When the reaction Ir(hfac)(CO)2(g) + 5/2 CH3OH(g) → Ir(s) + 5/2 CHCF(g) + 2 CO2(g) + 5/2 HCHO(g) + 7/2 HF(g) (hfac: hexafluoroacetylacetonate) is calculated with ωB97M-V with measured sublimation enthalpies (remark: this method missed its lab check), the ΔH_298K for the reaction is 6.93 eV.
We ran HSE06 on Bi on Si's site in Si2N2O (Cmc21) (charge 0, spin 1/2, about C1 symmetry, nucleus: Si with 1 O at 1.63 Å and 3 N at 1.68 to 1.72 Å, 4.67 Å from the atom with the most spin) (remark: the isotropic part lacks core polarization) and found that its ²⁹Si A-tensor principal component of least magnitude is 7.96 MHz, its ²⁹Si hyperfine parameter A_2 (principal values ordered by magnitude) is 9.73 MHz and its silicon-29 hyperfine interaction along the principal axis of strongest coupling is 10.2 MHz.
When Ruᵢ in 4H-SiC (total magnetic moment 1 μB for q = +1 and 0 μB for q = 0, metastable configuration at q = 0) is calculated with DD-r²SCAN (remark: one charge is never the lowest (negative U); a lower electronic state was found; such barriers missed their lab check, and real ones can be far lower), the electron capture barrier E_b (classical, CCD, initial charge state q = +1) is 0.03 eV, the ΔE_b for e⁻ capture (Marcus), initial charge state +1 is 0.00 eV and the Marcus barrier for valence-band hole capture by the 0 charge state is 1.50 eV.
We ran r²SCAN+rVV10 on the etch step (*O)3Si(NH2) + H2O(g) → (*O)2Si(NH2)(OH) + *OH (H2O breaking the Si-O back bond) on α-cristobalite SiO2(101) with 4.9 NH2 per nm² (1.63 nm² cell) (remark: the surface is metastable, as it has a lower form; charges from the smooth valence density) and found that its total QTAIM charge of the gas-derived atoms at the transition state is -0.13 e and its q_Bader summed over the atoms from the gas (adsorbed product state) is -0.15 e.
We ran LAK on r²SCAN geometries on a Zn atom (bonded to 3 O; to 4 O without the defect; 2.46 Å from the defect) at an O vacancy holding one H (charge +1; as H on metal; the missing O was bonded to 2 Ga and 2 Zn; nearest metals Ga at 1.7 Å, Ga at 2.2 Å, Zn at 2.5 Å, Zn at 2.5 Å and Zn at 2.9 Å) in amorphous gallium-zinc oxide (2:1 Ga:Zn) (remark: such values missed their lab check; a learned potential made the glass) and found that its electric quadrupole interaction constant C_Q(⁶⁷Zn) is 55.5 MHz.
When a Ga atom (bonded to 4 O; 3.72 Å from the defect) at an O vacancy (charge 0; the missing O was bonded to 3 In and 1 Ga; nearest metals Ga at 1.6 Å, In at 2.0 Å, In at 2.3 Å, In at 2.7 Å and Ga at 3.4 Å) in amorphous indium-gallium oxide (3:1 In:Ga) is calculated with r2SCAN (remark: such values missed their lab check; a learned potential made the glass; it may ionize in a larger cell; the sign means little, as η is near 1), the ⁷¹Ga quadrupole coupling constant (C_Q) is -9.6 MHz and the electric field gradient asymmetry parameter is 0.98.
We ran r2SCAN on ZrO₂ (P2₁/c, #14) (baddeleyite structure, a < b < c, β = 99°, (110)[001̄] shear, all other stress components relaxed) and found that its stiffness of the softest long-wavelength acoustic mode at a shear strain of 10.5% is 17.0 GPa.
When ZrN (Fm3̄m, #225) (stretched along [100] with all other stress components relaxed to a constant 4 GPa hydrostatic pressure, stress and strain in excess of their hydrostatic values) is calculated with PBEsol (remark: past the first instability in r2SCAN), the true tensile stress at 10% strain is 33.5 GPa, the true tensile stress at 12.5% strain is 34.6 GPa, the true tensile stress at 15% strain is 34.1 GPa and the true tensile stress at 17.5% strain is 33.1 GPa.